Relaxed structures from a DFT study of C on Ge's site at the perfect screw dislocation in Ge (Fd-3m)

They can include metastable forms and reference structures, such as a clean host or a free molecule. Learned potentials proposed many of the starting structures, and made any amorphous part.

The defect in the dipole's cell (CGe575, charge +2), relaxed in r2SCAN:
576
Lattice="21.2816 -19.7002 2.0054 20.7081 19.7002 -2.014 0 0 16.0607" pbc="T T T"
Ge 30.171 10.242 -1.002
Ge 27.836 9.467 -0.774
Ge 13.863 6.904 -0.663
Ge 13.868 9.363 -0.729
Ge 16.185 10.204 -0.59
Ge 23.177 10.273 -0.573
Ge 16.184 12.666 -0.553
Ge 25.487 13.586 -0.613
Ge 18.553 6.138 -0.495
Ge 25.542 6.135 -0.538
Ge 20.868 6.977 -0.484
Ge 20.857 9.44 -0.53
Ge 23.168 12.74 -0.52
Ge 18.499 13.505 -0.479
Ge 25.569 3.648 -0.37
Ge 18.588 3.678 -0.345
Ge 18.474 15.966 -0.336
Ge 20.78 16.819 -0.317
Ge 20.714 19.277 -0.053
Ge 14.194 -0.472 0.049
Ge 16.455 0.379 -0.031
Ge 23.389 0.45 -0.032
Ge 40.802 0.4 0.003
Ge 5.835 0.472 0.082
Ge 27.697 -0.271 0.255
Ge 30.01 0.56 0.297
Ge 25.76 -3.667 0.408
Ge 14.116 -2.938 0.378
Ge 5.712 2.923 0.374
Ge 36.068 3.624 0.405
Ge 33.75 2.762 0.534
Ge 28.043 -2.754 0.605
Ge 8.044 3.675 0.629
Ge 11.835 -3.877 0.67
Ge 8.042 6.155 0.732
Ge 11.825 -6.298 0.751
Ge 30.453 -6.954 0.869
Ge 31.325 6.926 0.882
Ge 10.355 9.428 1.006
Ge 31.342 9.4 0.952
Ge 9.471 -6.994 1.085
Ge 10.356 6.959 1.088
Ge 32.771 -6.165 1.227
Ge 28.96 6.206 1.214
Ge 12.692 10.195 1.233
Ge 32.767 -3.686 1.334
Ge 28.929 3.76 1.301
Ge 26.677 10.282 1.281
Ge 26.674 12.753 1.343
Ge 7.064 -2.776 1.436
Ge 12.75 2.802 1.402
Ge 15.047 6.107 1.392
Ge 17.359 9.401 1.435
Ge 24.354 9.457 1.417
Ge 15.009 13.483 1.441
Ge 15.069 3.644 1.547
Ge 22.043 6.163 1.529
Ge 17.367 6.939 1.486
Ge 24.363 6.991 1.451
Ge 19.677 10.239 1.476
Ge 19.667 12.7 1.524
Ge 21.982 13.539 1.511
Ge 4.749 -3.643 1.56
Ge 35.099 -2.936 1.587
Ge 26.695 2.581 1.633
Ge 10.757 -0.566 1.678
Ge 19.767 2.859 1.696
Ge 22.075 3.7 1.671
Ge 21.95 16 1.661
Ge 34.954 -0.487 1.885
C 26.663 0.471 1.873
Ge 17.555 -0.451 2.034
Ge 24.746 -0.256 1.974
Ge 2.287 0.438 1.985
Ge 12.975 0.373 1.964
Ge 19.861 0.403 1.98
Ge 37.281 0.372 1.989
Ge 6.973 -0.339 2.112
Ge 20.037 -16.842 2.28
Ge 22.341 -15.985 2.298
Ge 22.294 -3.63 2.299
Ge 17.599 -2.911 2.281
Ge 24.618 -2.755 2.34
Ge 22.32 -13.524 2.44
Ge 19.982 -6.97 2.445
Ge 15.289 -3.755 2.386
Ge 37.25 2.821 2.363
Ge 4.54 3.742 2.387
Ge 17.658 -12.759 2.483
Ge 24.634 -12.682 2.513
Ge 17.658 -10.29 2.536
Ge 24.634 -10.22 2.548
Ge 19.978 -9.441 2.491
Ge 15.298 -6.218 2.53
Ge 22.303 -6.11 2.452
Ge 15.337 -13.604 2.577
Ge 26.955 -6.92 2.621
Ge 10.625 -2.893 2.616
Ge 12.974 -9.514 2.741
Ge 26.95 -9.377 2.687
Ge 12.982 -7.057 2.744
Ge 29.294 -3.648 2.697
Ge 32.549 3.648 2.669
Ge 29.287 -6.12 2.822
Ge 9.197 3.011 2.763
Ge 32.545 6.112 2.811
Ge 30.068 0.615 2.886
Ge 9.102 0.6 3.048
Ge 30.173 10.254 3.016
Ge 33.977 -7.051 3.231
Ge 8.298 -6.134 3.161
Ge 30.202 3.01 3.218
Ge 11.544 6.12 3.167
Ge 8.313 -3.657 3.282
Ge 11.549 3.647 3.313
Ge 27.847 6.998 3.281
Ge 13.861 9.4 3.293
Ge 27.844 9.463 3.265
Ge 31.603 -2.896 3.36
Ge 25.546 6.131 3.424
Ge 13.868 6.933 3.359
Ge 16.186 10.212 3.426
Ge 23.174 10.265 3.437
Ge 25.483 13.574 3.389
Ge 18.545 6.131 3.517
Ge 20.862 6.969 3.525
Ge 20.853 9.432 3.481
Ge 16.177 12.674 3.462
Ge 23.166 12.73 3.491
Ge 18.492 13.513 3.538
Ge 36.276 -3.758 3.59
Ge 3.543 -2.838 3.626
Ge 27.793 -0.176 3.569
Ge 16.264 2.819 3.612
Ge 25.557 3.649 3.57
Ge 38.583 -2.914 3.691
Ge 23.233 2.891 3.71
Ge 18.576 3.668 3.663
Ge 18.467 15.976 3.682
Ge 20.773 16.823 3.702
Ge 38.525 -0.454 3.938
Ge 23.398 0.443 3.927
Ge 3.378 -0.393 3.985
Ge 21.086 -0.415 3.978
Ge 16.32 0.371 3.988
Ge 33.91 0.366 4.015
Ge 40.827 0.4 3.989
Ge 20.689 19.28 3.989
Ge 13.996 -0.486 4.098
Ge 5.636 0.46 4.063
Ge 23.519 -16.807 4.28
Ge 18.856 -16.03 4.321
Ge 18.781 -3.72 4.3
Ge 21.09 -2.867 4.275
Ge 31.681 -0.573 4.307
Ge 18.799 -6.182 4.444
Ge 25.751 -3.631 4.406
Ge 14.113 -2.937 4.391
Ge 5.709 2.925 4.391
Ge 36.06 3.639 4.433
Ge 18.833 -13.565 4.469
Ge 25.806 -13.499 4.523
Ge 21.148 -12.718 4.456
Ge 21.145 -10.252 4.5
Ge 23.462 -9.408 4.539
Ge 16.483 -7.022 4.522
Ge 23.462 -6.941 4.485
Ge 28.012 -2.667 4.464
Ge 14.165 -12.785 4.631
Ge 16.482 -9.485 4.559
Ge 25.779 -6.1 4.582
Ge 11.779 -3.69 4.646
Ge 33.74 2.797 4.581
Ge 28.126 -12.682 4.696
Ge 14.166 -10.329 4.698
Ge 28.127 -10.224 4.71
Ge 7.988 3.863 4.684
Ge 11.781 -6.171 4.751
Ge 7.998 6.283 4.763
Ge 30.464 -6.982 4.89
Ge 31.358 6.951 4.888
Ge 30.455 -9.443 4.966
Ge 10.361 9.433 5.025
Ge 31.356 9.418 4.963
Ge 9.465 -6.976 5.108
Ge 10.352 6.972 5.1
Ge 32.817 -6.296 5.225
Ge 29.043 6.146 5.245
Ge 32.822 -3.876 5.305
Ge 29.043 3.668 5.35
Ge 12.69 10.212 5.278
Ge 26.661 10.303 5.291
Ge 7.073 -2.817 5.417
Ge 12.76 2.764 5.449
Ge 15.046 6.092 5.405
Ge 24.365 6.965 5.445
Ge 17.36 9.399 5.448
Ge 24.353 9.438 5.419
Ge 26.657 12.762 5.359
Ge 22.037 6.167 5.54
Ge 17.366 6.933 5.502
Ge 19.679 10.237 5.489
Ge 19.671 12.702 5.534
Ge 15.01 13.483 5.466
Ge 21.989 13.543 5.522
Ge 4.755 -3.663 5.56
Ge 35.101 -2.942 5.599
Ge 26.708 2.922 5.618
Ge 15.078 3.622 5.566
Ge 9.069 0.553 5.692
Ge 19.755 2.859 5.706
Ge 22.057 3.709 5.689
Ge 21.96 16.008 5.671
Ge 26.814 0.475 5.805
Ge 35.159 -0.477 5.92
Ge 19.872 0.401 5.941
Ge 17.574 -0.451 5.985
Ge 6.854 -0.388 5.978
Ge 24.51 -0.379 5.996
Ge 37.422 0.373 6.002
Ge 12.855 0.328 6.127
Ge 2.282 0.436 6.053
Ge 20.044 -16.844 6.29
Ge 22.348 -15.992 6.308
Ge 22.258 -3.68 6.321
Ge 17.598 -2.907 6.283
Ge 15.29 -3.754 6.402
Ge 24.568 -2.829 6.363
Ge 37.273 2.818 6.368
Ge 4.538 3.744 6.4
Ge 22.327 -13.529 6.452
Ge 17.655 -12.757 6.501
Ge 24.641 -12.685 6.527
Ge 19.97 -9.451 6.508
Ge 19.966 -6.987 6.463
Ge 15.305 -6.215 6.534
Ge 22.281 -6.144 6.47
Ge 15.336 -13.598 6.603
Ge 17.652 -10.293 6.553
Ge 24.635 -10.223 6.561
Ge 26.955 -6.938 6.626
Ge 29.249 -3.613 6.633
Ge 9.198 2.879 6.631
Ge 12.98 -9.496 6.725
Ge 26.96 -9.407 6.694
Ge 12.981 -7.034 6.708
Ge 32.507 3.64 6.714
Ge 29.269 -6.098 6.805
Ge 10.627 -3.021 6.778
Ge 32.525 6.114 6.835
Ge 31.71 -0.615 6.955
Ge 30.175 10.252 7.028
Ge 10.726 -0.611 7.063
Ge 8.278 -6.131 7.185
Ge 31.607 -3.023 7.224
Ge 11.524 6.115 7.177
Ge 33.971 -7.03 7.298
Ge 8.274 -3.66 7.329
Ge 11.509 3.639 7.299
Ge 27.839 7.028 7.25
Ge 13.868 9.363 7.302
Ge 27.84 9.479 7.253
Ge 30.198 2.877 7.38
Ge 13.864 6.903 7.368
Ge 16.185 10.204 7.442
Ge 23.182 10.264 7.446
Ge 25.489 13.584 7.415
Ge 18.555 6.137 7.532
Ge 25.526 6.192 7.465
Ge 20.871 6.978 7.542
Ge 20.858 9.44 7.497
Ge 16.183 12.667 7.478
Ge 23.171 12.734 7.504
Ge 36.273 -3.758 7.603
Ge 3.564 -2.842 7.632
Ge 16.281 2.827 7.638
Ge 25.537 3.737 7.619
Ge 18.498 13.505 7.552
Ge 38.577 -2.912 7.717
Ge 23.23 2.895 7.712
Ge 18.586 3.675 7.683
Ge 18.473 15.966 7.694
Ge 20.779 16.817 7.714
Ge 33.842 0.324 7.881
Ge 38.516 -0.457 8.004
Ge 3.515 -0.391 8.007
Ge 20.991 -0.417 8.006
Ge 27.853 -0.386 7.982
Ge 16.467 0.378 7.985
Ge 23.288 0.437 7.956
Ge 40.801 0.401 8.031
Ge 20.709 19.276 7.978
Ge 14.202 -0.47 8.071
Ge 5.834 0.473 8.113
Ge 23.513 -16.803 8.305
Ge 18.867 -16.024 8.332
Ge 18.763 -3.721 8.315
Ge 21.069 -2.874 8.29
Ge 30.06 0.553 8.318
Ge 25.755 -3.654 8.433
Ge 14.119 -2.935 8.405
Ge 5.712 2.924 8.405
Ge 36.07 3.622 8.435
Ge 18.839 -13.563 8.482
Ge 25.808 -13.495 8.547
Ge 21.152 -12.719 8.467
Ge 21.145 -10.257 8.514
Ge 16.469 -7.026 8.54
Ge 23.456 -6.954 8.501
Ge 18.785 -6.185 8.46
Ge 16.474 -9.489 8.576
Ge 23.461 -9.416 8.554
Ge 25.774 -6.117 8.592
Ge 28.071 -2.807 8.574
Ge 33.755 2.757 8.56
Ge 14.149 -12.776 8.651
Ge 14.147 -10.306 8.712
Ge 11.838 -3.873 8.698
Ge 8.044 3.677 8.659
Ge 28.121 -12.658 8.762
Ge 28.124 -10.203 8.754
Ge 11.829 -6.294 8.78
Ge 8.042 6.158 8.762
Ge 30.455 -6.949 8.891
Ge 31.353 6.971 8.912
Ge 30.458 -9.422 8.977
Ge 10.351 9.44 9.041
Ge 31.36 9.432 8.984
Ge 9.473 -6.986 9.113
Ge 10.354 6.966 9.12
Ge 28.999 6.28 9.245
Ge 32.773 -6.164 9.256
Ge 28.991 3.861 9.326
Ge 12.692 10.196 9.264
Ge 26.679 10.287 9.312
Ge 32.77 -3.685 9.358
Ge 12.752 2.801 9.433
Ge 15.05 6.106 9.423
Ge 24.352 9.468 9.447
Ge 26.675 12.757 9.373
Ge 7.065 -2.776 9.465
Ge 17.371 6.937 9.516
Ge 24.358 7.008 9.483
Ge 17.361 9.4 9.465
Ge 19.679 10.239 9.505
Ge 15.007 13.483 9.474
Ge 21.985 13.531 9.54
Ge 4.75 -3.644 9.588
Ge 35.102 -2.938 9.616
Ge 26.714 2.921 9.622
Ge 15.071 3.642 9.579
Ge 22.042 6.169 9.56
Ge 19.668 12.7 9.553
Ge 10.765 -0.565 9.709
Ge 19.761 2.859 9.727
Ge 22.066 3.706 9.705
Ge 21.952 15.995 9.69
Ge 34.976 -0.49 9.913
Ge 26.642 0.457 9.934
Ge 24.385 -0.394 10.018
Ge 2.283 0.438 10.016
Ge 12.987 0.373 9.994
Ge 19.845 0.403 10.01
Ge 37.294 0.373 10.019
Ge 17.546 -0.45 10.064
Ge 6.975 -0.34 10.141
Ge 20.037 -16.841 10.31
Ge 22.341 -15.985 10.328
Ge 22.242 -3.694 10.333
Ge 17.599 -2.91 10.311
Ge 15.29 -3.751 10.416
Ge 24.546 -2.842 10.374
Ge 37.253 2.822 10.393
Ge 4.54 3.744 10.418
Ge 22.32 -13.523 10.47
Ge 17.655 -12.766 10.513
Ge 24.634 -12.681 10.543
Ge 19.967 -9.46 10.521
Ge 19.958 -6.996 10.475
Ge 22.272 -6.154 10.483
Ge 15.335 -13.608 10.607
Ge 17.649 -10.301 10.567
Ge 24.634 -10.218 10.578
Ge 26.955 -6.913 10.649
Ge 15.303 -6.211 10.56
Ge 10.629 -2.891 10.647
Ge 26.95 -9.372 10.716
Ge 29.308 -3.641 10.719
Ge 32.547 3.639 10.696
Ge 12.987 -9.497 10.771
Ge 12.989 -7.045 10.775
Ge 29.29 -6.114 10.843
Ge 9.198 3.011 10.792
Ge 32.545 6.108 10.839
Ge 30.084 0.597 10.966
Ge 30.177 10.265 11.049
Ge 9.106 0.6 11.076
Ge 8.301 -6.13 11.192
Ge 30.196 3.004 11.248
Ge 11.544 6.121 11.196
Ge 33.975 -7.05 11.263
Ge 8.316 -3.654 11.312
Ge 11.549 3.647 11.343
Ge 27.847 7.016 11.317
Ge 13.861 9.4 11.323
Ge 27.845 9.477 11.301
Ge 31.618 -2.889 11.389
Ge 13.87 6.932 11.389
Ge 25.484 13.573 11.421
Ge 18.547 6.129 11.549
Ge 25.526 6.196 11.488
Ge 20.854 9.434 11.513
Ge 16.187 10.212 11.456
Ge 23.176 10.261 11.476
Ge 16.177 12.673 11.493
Ge 23.168 12.727 11.525
Ge 36.274 -3.757 11.623
Ge 16.266 2.819 11.646
Ge 25.542 3.739 11.623
Ge 20.863 6.972 11.558
Ge 18.493 13.512 11.569
Ge 38.582 -2.914 11.724
Ge 3.544 -2.841 11.656
Ge 23.237 2.895 11.732
Ge 18.578 3.665 11.699
Ge 18.467 15.975 11.714
Ge 20.774 16.82 11.732
Ge 27.963 -0.332 11.934
Ge 38.522 -0.455 11.975
Ge 3.377 -0.394 12.014
Ge 21.014 -0.418 12.047
Ge 16.33 0.371 12.03
Ge 23.293 0.439 12.012
Ge 33.956 0.367 12.049
Ge 40.825 0.399 12.023
Ge 20.69 19.277 12.021
Ge 14.004 -0.485 12.135
Ge 5.636 0.459 12.092
Ge 23.518 -16.806 12.31
Ge 18.77 -3.727 12.336
Ge 21.076 -2.876 12.312
Ge 31.738 -0.566 12.333
Ge 18.858 -16.03 12.352
Ge 25.745 -3.634 12.449
Ge 14.117 -2.936 12.424
Ge 5.709 2.924 12.421
Ge 18.833 -13.566 12.501
Ge 21.148 -12.72 12.487
Ge 21.143 -10.256 12.532
Ge 23.456 -6.948 12.516
Ge 18.793 -6.188 12.477
Ge 36.063 3.642 12.464
Ge 25.806 -13.497 12.554
Ge 16.48 -9.489 12.591
Ge 23.461 -9.413 12.571
Ge 16.478 -7.026 12.555
Ge 25.773 -6.102 12.611
Ge 28.057 -2.765 12.569
Ge 33.745 2.795 12.609
Ge 14.166 -12.789 12.662
Ge 28.126 -12.679 12.726
Ge 14.165 -10.331 12.73
Ge 28.127 -10.221 12.74
Ge 11.782 -3.686 12.678
Ge 7.988 3.863 12.714
Ge 11.784 -6.167 12.783
Ge 7.998 6.283 12.793
Ge 30.453 -6.954 12.934
Ge 31.355 6.947 12.916
Ge 30.449 -9.424 13.001
Ge 31.355 9.414 12.993
Ge 9.467 -6.968 13.141
Ge 10.351 6.975 13.128
Ge 10.359 9.438 13.055
Ge 32.815 -6.293 13.258
Ge 32.823 -3.875 13.336
Ge 29.039 6.142 13.274
Ge 12.689 10.213 13.308
Ge 26.659 10.304 13.328
Ge 7.074 -2.817 13.448
Ge 29.039 3.663 13.379
Ge 15.046 6.091 13.435
Ge 26.657 12.764 13.394
Ge 12.76 2.762 13.479
Ge 17.367 6.933 13.533
Ge 24.361 6.973 13.518
Ge 17.36 9.398 13.479
Ge 24.351 9.445 13.473
Ge 19.679 10.237 13.52
Ge 15.01 13.483 13.498
Ge 4.755 -3.664 13.591
Ge 35.101 -2.941 13.634
Ge 26.705 2.914 13.637
Ge 15.077 3.622 13.598
Ge 22.036 6.169 13.576
Ge 19.672 12.701 13.565
Ge 21.989 13.543 13.554
Ge 9.07 0.552 13.72
Ge 19.761 2.858 13.742
Ge 22.062 3.712 13.715
Ge 21.961 16.007 13.702
Ge 17.573 -0.451 14.045
Ge 35.159 -0.479 13.973
Ge 6.854 -0.388 14.008
Ge 24.514 -0.382 14.023
Ge 19.869 0.404 14.024
Ge 37.422 0.371 14.046
Ge 26.819 0.48 14.002
Ge 2.282 0.435 14.084
Ge 12.855 0.326 14.159
Ge 20.043 -16.844 14.322
Ge 22.348 -15.993 14.34
Ge 17.598 -2.908 14.322
Ge 15.29 -3.755 14.437
Ge 22.257 -3.682 14.353
Ge 24.566 -2.831 14.405
Ge 37.272 2.818 14.4
Ge 4.538 3.743 14.43
Ge 22.326 -13.53 14.484
Ge 17.656 -12.757 14.532
Ge 19.97 -9.452 14.54
Ge 19.965 -6.988 14.495
Ge 22.28 -6.145 14.501
Ge 15.338 -13.597 14.635
Ge 24.64 -12.686 14.559
Ge 17.652 -10.293 14.585
Ge 24.634 -10.224 14.594
Ge 15.304 -6.217 14.568
Ge 26.959 -9.408 14.725
Ge 12.981 -7.036 14.74
Ge 26.95 -6.941 14.657
Ge 29.245 -3.592 14.731
Ge 9.197 2.878 14.66
Ge 32.504 3.633 14.742
Ge 12.98 -9.498 14.756
Ge 10.626 -3.022 14.809
Ge 29.255 -6.083 14.867
Ge 32.52 6.105 14.863
Ge 31.666 -0.618 14.977
Ge 10.724 -0.611 15.093
Ge 8.278 -6.131 15.218
Ge 11.524 6.112 15.204
Ge 33.97 -7.029 15.33
Ge 31.614 -3.025 15.26
Ge 11.508 3.638 15.327
Ge 27.833 7.012 15.284
Ge 8.274 -3.659 15.361
Ge 30.192 2.869 15.407
Ge 36.272 -3.759 15.637
Ge 38.576 -2.913 15.749
Ge 3.565 -2.842 15.662
Ge 16.282 2.827 15.671
Ge 23.239 2.893 15.734
Ge 33.806 0.327 15.918
Ge 38.518 -0.458 16.042
Ge 3.517 -0.392 16.036
Ge 21.062 -0.409 16.072
Ge 23.513 -16.805 16.336
Ge 18.772 -3.715 16.35
Ge 21.082 -2.865 16.327
Ge 18.867 -16.024 16.363
Ge 18.84 -13.563 16.513
Ge 21.152 -12.718 16.498
Ge 21.146 -10.256 16.545
Ge 23.456 -6.953 16.532
Ge 18.791 -6.179 16.493
Ge 25.808 -13.497 16.578
Ge 16.475 -9.488 16.608
Ge 23.461 -9.415 16.586
Ge 16.473 -7.024 16.573
Ge 25.773 -6.126 16.625
Ge 14.146 -12.779 16.682
Ge 14.146 -10.309 16.744
Ge 28.121 -12.66 16.792
Ge 28.124 -10.206 16.785
Ge 30.457 -9.425 17.01
